DFT results

Crystal & Symmetry & System & Theory & Remark & Result & experiment \\
\hline
AgTiF6 & P-1 & neutral Cu in an interstitial position, 32-atom host supercell & PBEsol & doubtful & net spin moment of the cell 3 μB & - \\
Fe2CuMn3Ge6 & C2/m & - & PBEsol & - & density of states within about 0.4 eV of the Fermi level 0.545 states/eV per atom; spin polarisation near the Fermi level -17.64 %; largest spin moment on one atom 1.867 μB; energy of mixing from Mn2FeGe3 and Cu2FeGe3 in the Cmmm structure -0.421 meV/atom & - \\
GaSc3 & Pm-3m & - & r2SCAN & - & lattice constant a 4.376 Å; density 4.054 g/cm³; mean distance to the nearest neighbour 3.094 Å; shortest distance between two atoms 3.094 Å & - \\
Al6Y & P4/nbm & neutral native Y interstitial, 28-atom host supercell, Al-rich regime & SevenNet-0 (machine-learned potential) & - & formation energy 0.4 eV & - \\
ordered Cd0.2Hg0.6Zn0.2Se & Imm2 & - & HSE06 & - & calculated widest gap near the Fermi level 0.515 eV; calculated gap between filled and empty levels 0.515 eV & - \\
stannite Cu2ZnSiTe4 & I-42m & I substituting for Te, 1 in 16 & HSE06 & - & calculated widest gap near the Fermi level 0.467 eV; calculated gap between filled and empty levels 0.000 eV & undoped Cu2ZnSiTe4 (tetragonal, I-42m): band gap = 1.47 eV \\
BeNaP & P6_3/mmc & (11-20)-oriented surface, t_film = 7.3 Å & r2SCAN & - & surface energy 1.0 J/m² & - \\
Rb2NaMnF6 & - & (100) film, about 12 Å thick & HSE12 & - & calculated band gap 4.4 eV & - \\
Fe4CoPt2Ni & P4mm & - & MACE-MPA-0 (machine-learned potential) & - & formation energy -0.1 eV per atom & - \\
CrTiCN & P4mm & (110) surface, 10.4 Å film & HSE06 & - & calculated band gap 0.0 eV & - \\
MoHfN & P4/nmm & C-for-N substitution, 1 in every 8 substituted & r2SCAN & - & lattice constant a 3.197 Å; lattice constant c 7.768 Å; mean distance from the doped site to its 6 nearest neighbours 2.243 Å; change in volume per atom 0.720 % & - \\
ZnCrSF5 & P1 & Hg-for-Zn substitution (4-fold site), 1 in every 4 substituted & PBEsol+DMFT & - & largest lasting moment of a d shell in the paramagnet 2.932 μB; largest instantaneous moment of a d shell 3.015 μB & - \\